Task: estimate the r2SCAN meta-GGA result for a Zn atom (bonded to 3 O; to 4 O without the defect; 2.46 Å from the defect) at an O vacancy (charge +2; the missing O was bonded to 1 In and 3 Zn; nearest metals In at 2.0 Å, Zn at 2.4 Å, Zn at 2.4 Å, Zn at 2.5 Å and Zn at 3.1 Å) in amorphous 1:1:4 indium-gallium-zinc oxide (remark: not checked against measurements; a learned potential made the glass; without the cell's charged background, about 0.2 eV higher per unit of positive charge; with the core hole its sign may differ).
Answer: initial-state Zn 1s binding-energy shift (relative to its element's mean in the defect-free film) 0.62 eV and initial-state Zn 1s binding-energy shift (relative to the same atom without the defect) 1.04 eV